First-principles data

Compound & Case & Method & Remark & Relative electronic energy of intermediate 3 (adduct, separated reactants as zero) [kJ mol⁻¹] & Electronic energy ΔE of transition state 4 (H transfer) with respect to the free reactants [kJ mol⁻¹] & Electronic energy ΔE of the fourth reaction intermediate (adduct) referenced to infinitely separated reactants [kJ mol⁻¹] & Electronic energy of the 5th TS (Si-O bond breaks) minus the sum of the electronic energies of the isolated reactants [kJ mol⁻¹] & ΔE$_{el}$(separated reactants → product complex) [kJ mol⁻¹] \\
\hline
H$_3$PO$_4$-mediated Si–O bond scission in the SiO$_2$ model cluster SiF$_3$-OSiH$_3$ in water & 2 further explicit waters, etchant at 1 mol/L, associative path & ωB97M-V/SMD//B3LYP-D4 & this method missed its lab check & -46.7 & -23.7 & -25.4 & -10.3 & -28.9 \\